Formula	Symmetry	Case	Functional	Result
V	Im-3m	at 12 GPa	r2SCAN meta-GGA	average DOS within approximately ±0.2 eV of the Fermi level 1.619 states/eV per atom; average Fermi velocity 4.299 10⁵ m/s
AlB2-type niobium diboride	P6/mmm	-	r2SCAN meta-GGA	average DOS within approximately ±0.2 eV of the Fermi level 0.323 states/eV per atom; average Fermi velocity 8.588 10⁵ m/s; direction-averaged Drude plasma frequency 8.633 eV; in-plane Drude plasma frequency 8.504 eV; Drude plasma energy ħω_p along the c axis 8.887 eV; (ρλ)_avg over directions 6.025 10⁻¹⁶ Ω m²
LaB6 (lanthanum hexaboride)	Pm-3m	biaxial ε_∥ = -0.8%, (001) plane	DFT (PBE)	average DOS within approximately ±0.2 eV of the Fermi level 0.131 states/eV per atom; strain energy per atom 2.140 meV atom⁻¹; mean in-plane stress (negative in compression) -4.095 GPa
Ti2NbCN2	I4mm	cell parameters taken from Zr2NbCN2	DFT (PBE)	average DOS within approximately ±0.2 eV of the Fermi level 0.417 states/eV per atom